Calculated properties

Zn14As2S17 (Cm, no. 8) by the Wannier-Mott model (on r2SCAN's masses and permittivity) (remark: by the Wannier-Mott model) => computed binding energy of the exciton that the optical gap counts 0.39 eV
K3Au3P2 (R-3m, no. 166) by the Wannier-Mott model (on r2SCAN's masses and permittivity) (remark: by the Wannier-Mott model) => computed binding energy of the exciton that the optical gap counts 0.05 eV